Simulation summary

| compound | system | theory | remark | avg. reaction energy, zero to current coverage [eV] |
|---|---|---|---|---|
| initially bare Mo(211), after adsorbing 1.0 S per nm² | reaction H2S(g) → S(surface) + H2(g), 0.97 nm² cell | RPBE//r²SCAN+rVV10 | r2SCAN+rVV10 missed its lab check; r2SCAN+rVV10's magnetism here may be an artefact | -2.24 |
| Cl-adsorbed Si(111) (θ = 3.9 Cl/nm², clean starting surface: 2×2 with adatoms and rest atoms) | reaction HCl(g) → Cl(surface) + 1/2 H2(g), 1.53 nm² cell | HSE06//r²SCAN+rVV10 | r2SCAN+rVV10 missed its lab check on metals | -1.71 |
| initially bare Ge(100), with buckled dimers (p(2×2)), after adsorbing 3.1 I per nm² | reaction HI(g) → I(surface) + 1/2 H2(g), 1.28 nm² cell | rev-vdW-DF2//r²SCAN+rVV10 | r2SCAN+rVV10 missed its lab check on metals | -1.46 |
| hydroxylated rutile SnO2(110), with 4.7 terminal OH and 4.7 bridging OH per nm², after replacing 0.8 OH per nm² by Br | reaction OH(surface) + 1/2 Br2(g) → Br(surface) + 1/2 O2(g) + 1/2 H2(g), 1.29 nm² cell | r²SCAN+rVV10 | not checked against measurements; sensitive to the slab's thickness | 1.46 |